Calculated properties

Task: estimate the SevenNet-0 (machine-learned potential) result for SnNiAg$_2$ [Fm$\bar{3}$m].
Answer: average volume per atom 17.4 Å^3/atom

Task: estimate the r2SCAN+SOC result for Cs2CuInI6 [Fm-3m] (remark: doubtful: it includes the strain energy of another functional's geometry).
Answer: ΔE$_f$ -1.12 eV atom⁻¹

Task: estimate the EAM (force field) result for TaW$_7$ [P$\bar{4}$m2].
Answer: bulk modulus K 259 GPa

Task: estimate the PET-OMat-S (machine-learned potential) result for AlFe$_3$Mo$_3$Ge [Pm] (+2.4% equibiaxial strain in (010)).
Answer: average volume per atom 14.3 Å^3/atom

Task: estimate the DFT-LDA result for Nb$_3$Ta$_2$TiN$_6$ [P3m1] (+1.6% equibiaxial strain in (0001)).
Answer: density of states within about 0.4 eV of the Fermi energy 0.325 states/eV per atom

Q: What does r²SCAN give for K3FeF6 [Fm-3m]?
A: The magnetic moment is 0.50 μ_B/atom.

Q: What does r²SCAN give for GaInY$_2$O$_6$ [P$\bar{6}$m2]?
A: The average volume per atom is 13.3 Å^3/atom.

Q: What does PBE+D3(BJ) give for ZrW$_3$S$_6$Se$_2$ [Imm2]?
A: The calculated density is 7.273 g cm⁻³, the average nearest-neighbor distance is 2.448 Å, the a-axis length is 3.263 Å, the b lattice parameter is 24.39 Å, the length of lattice vector c is 5.697 Å and the average of the 6 shortest interatomic distances from the Zr site is 2.522 Å.